First-principles data

At the DFT-PBEsol level, substitutional nickel on the platinum site in Sr$_2$PtPd$_3$ [R$\bar{3}$m, rhombohedral] (1-in-4 replacement) shows a density of states within about 0.4 eV of the Fermi energy of 0.513 states/eV per atom.
According to PET-OMat-S (machine-learned potential), the (111) facet of Fe$_2$Rh$_6$B [Fm$\bar{3}$m, cubic] (17.9 Å thick film) has a surface energy of 1.95 J m-2.
At the PET-OMat-S (machine-learned potential) level, LaPd$_2$GeSb [P4/nmm, tetragonal] shows a min. optical phonon freq. at Γ (imag. as negative) of 42.18 cm^-1.
According to DFT-r2SCAN, Sr$_2$Ga$_2$Ge [C2/m, monoclinic] has a volume per atom of 27.1 Å^3/atom.
At the DFT-r2SCAN level, Ca$_3$YZr$_2$N$_6$ [C2/m, monoclinic] shows a lattice parameter a of 5.837 Å, a b-axis length of 10.11 Å, a c-axis lattice parameter of 5.951 Å, a volumetric mass density of 4.760 g/cm^3, a mean nearest-neighbor separation of 2.316 Å and a conventional-cell β of 109.1 degrees.
According to DFT-PBEsol, CuAuAg$_3$ [C2/c, monoclinic] has a volume per atom of 15.7 Å^3/atom.
At the DFT (LDA) level, the (100) facet of TiNb$_2$Mo$_3$ [Cmm2, orthorhombic] (9.5 Å thick film) shows a density of states within about 0.2 eV of the Fermi energy of 1.097 states/eV per atom.
At the PET-OMAD-S (machine-learned potential) level, the (110) facet of Zr$_5$TiZn$_4$ [P4/mmm, tetragonal] (4.6 Å thick film) shows a surface energy of 1.63 J m-2.
At the B1WC level, Mg$_5$Zn$_3$O$_8$ [P2/m, monoclinic] shows a calculated largest energy gap near the Fermi level of 4.467 eV and a calculated E$_{gap}$ (HOMO-LUMO) of 4.467 eV.
At the DFT-PBEsol level, a neutral vacancy on the gallium sublattice in ZrRuCoGa [F$\bar{4}$3m, cubic] (32-atom simulation cell, with respect to the elemental phases) shows a ΔE$_f$ of 4.35 eV.
At the r²SCAN+rVV10 level, the (010) facet of Y$_2$Ni$_2$Ga [Immm, orthorhombic] (5.3 Å thick film) shows a surface energy of 1.59 J m-2.
According to DFT-HSE06, the (001) facet of Ba$_2$NiN$_2$ [I4/mmm, tetragonal] (18.9 Å thick film) has a surface energy of 0.51 J m-2.
According to HSEsol, Li$_2$UN$_2$ [P$\bar{3}$m1, trigonal] has a maximum local spin moment of 1.946 μ_B.
According to DFT (LDA), substitutional iron on the manganese site (12-fold site) in Mn$_2$Ge [I4/mmm, tetragonal] (x_Fe = 25%) has a density of states within about 0.4 eV of the Fermi energy of 0.895 states/eV per atom, a spin polarization near the Fermi level of 1.35 %, a net μ$_{spin}$ per cell of 8.548 μ_B and a maximum local spin moment of 2.366 μ_B.
At the DFT-PBEsol level, the (001) surface of ZnTa2O6 [P42/mnm] (18.3 Å film) shows a VBM depth below vacuum of 7.14 eV.
At the DFT (LDA) level, the (11$\bar{2}$0) facet of BaPdAg$_2$ [R$\bar{3}$m, rhombohedral] (6.9 Å thick film) shows an electron work function of 3.32 eV.